DFT results

Q: What does r²SCAN give for a (0 0 1) slab of magnesium azide (Mg(N3)2) (Fddd, No. 70)?
A: The E_surf is 0.0 J m⁻².

Q: What does r²SCAN+rVV10 give for a (10-14) slab of BaGaGe (P63/mmc, No. 194)?
A: The E_surf is 0.7 J m⁻².

Q: What does r²SCAN give for a (1 0 1) slab of ErNiSn (Pnma, No. 62) (spin polarization neglected)?
A: The E_surf is 1.2 J m⁻².

Q: What does r²SCAN give for a (0 0 1) slab of Ca3Fe2Zr2SiO12 (I41/acd, No. 142)?
A: The E_surf is 1.6 J m⁻².